Hg2ZnO3 [Cmc21] was studied in DFT-PBEsol, where its lowest optical phonon at the zone centre (negative if imaginary) equals 31.91 cm⁻¹.
Within DFT-PBEsol, Ti2TaCu6 [P6/mmm, hexagonal] is found to have a lowest optical phonon at the zone centre (negative if imaginary) of 96.03 cm⁻¹.
Within EAM (force field), Ag6Al [R-3, rhombohedral] is found to have a lowest optical phonon at the zone centre (negative if imaginary) of 88.44 cm⁻¹.
BaPt2InSn [P21/m, monoclinic] was studied in DFT-PBEsol, where its lowest optical phonon at the zone centre (negative if imaginary) equals 39.50 cm⁻¹.
La2AgCu [Pmn21, orthorhombic] was studied in SevenNet-0 (machine-learned potential) (remark: doubtful: it relaxed to a cell whose proportions differ from the given one's by over 8%), where its lowest optical phonon at the zone centre (negative if imaginary) equals 40.14 cm⁻¹.
Within SevenNet-l3i5 (machine-learned potential), Na2LiCoH6 [Fm-3m, cubic] is found to have a lowest optical phonon at the zone centre (negative if imaginary) of 169.3 cm⁻¹.
Within DFT-PBEsol, Rb2NiBr5 [I4mm, tetragonal] is found to have a lowest optical phonon at the zone centre (negative if imaginary) of 28.90 cm⁻¹.
Within DFT-PBEsol, ordered Sr0.75Ca0.25S [P4/mmm, tetragonal] is found to have a lowest optical phonon at the zone centre (negative if imaginary) of 63.09 cm⁻¹.
Within DFT-PBEsol, AgCuAl2Te4 [I-42m, tetragonal] is found to have a lowest optical phonon at the zone centre (negative if imaginary) of 45.55 cm⁻¹.
Ta2NbMo5 [I4/mmm, tetragonal] was studied in DFT-PBEsol, where its lowest optical phonon at the zone centre (negative if imaginary) equals 127.1 cm⁻¹.
Ca2MgNi2 [Immm, orthorhombic] was studied in PET-OMat-S (machine-learned potential), where its lowest optical phonon at the zone centre (negative if imaginary) equals 128.3 cm⁻¹.
ScHfP2 [R-3m, rhombohedral] was studied in DFT-PBEsol, where its lowest optical phonon at the zone centre (negative if imaginary) equals 160.0 cm⁻¹.
Pd3Zn2O8 [C2/m, monoclinic] was studied in DFT-PBEsol, where its lowest optical phonon at the zone centre (negative if imaginary) equals 115.5 cm⁻¹.
Ti2IrSi2 [C2/m, monoclinic] was studied in DFT-PBEsol, where its lowest optical phonon at the zone centre (negative if imaginary) equals 110.4 cm⁻¹.
Within PET-MAD-S 1.6 (machine-learned potential), ZrTiGe [P-62m, hexagonal] is found to have a lowest optical phonon at the zone centre (negative if imaginary) of 116.5 cm⁻¹.
Within DFT-PBEsol, Co7Ga3 [C2/m, monoclinic] is found to have a lowest optical phonon at the zone centre (negative if imaginary) of 99.11 cm⁻¹.